Formula & Space group & System & Functional & Remark & Defect formation energy with E$_F$ halfway between the VBM and CBM [eV] & Defect charge state q (E$_F$ at midgap) [e] \\
\hline
silicon carbodiimide nitride & Aea2 & Y incorporated on the Si sublattice, μ$_i$ = μ$_i$(pure element) for every species & r²SCAN with HSE06 band edges & not converged with the cell's size; not checked against measurements & 0.04 & -1 \\